Calculated properties

LDA gives Hf$_2$MoO$_6$ (C2/m) (remark: doubtful: it includes the strain energy of another functional's geometry) an E$_f$ of -3.25 eV per atom.
PBEsol predicts that a (100) slab of YZnSn$_2$ (P4/nmm) (t$_{film}$ = 6.5 Å) has a density of states within about 0.2 eV of the Fermi energy of 0.801 states/eV per atom.
PBEsol gives a (001) slab of Ba$_4$In$_2$O (I4$_1$/amd) (t$_{film}$ = 15.2 Å) a workfunction of 2.58 eV.
vdW-DF-cx gives Co substituting for Mo in MoIr3 (P63/mmc) (25% Co) a density of states within about 0.4 eV of the Fermi energy of 0.794 states/eV per atom, a spin polarization ratio near the Fermi energy of -2.59 %, a net magnetic moment of the simulation cell (spin only) of 3.215 Bohr magnetons and a maximum local spin moment of 1.839 Bohr magnetons.